crystal & case & theory & remark & average in-plane stress σ2D (+ tensile, − compressive) [N/m] \\
\hline
NiClI & isolated sheet, biaxial in-plane strain ε = +2.4% & GGA-PBEsol & - & 1.170 \\
As & sheet, -2% biaxial strain in its plane & GGA-PBEsol & - & -1.916 \\
VSn3S8 & isolated sheet, biaxial in-plane strain ε = +0.75% & GGA-PBEsol & doubtful & 0.691 \\
GeSb2S4 & isolated sheet, biaxial in-plane strain ε = +0.5% & GGA-PBEsol & doubtful & 0.550 \\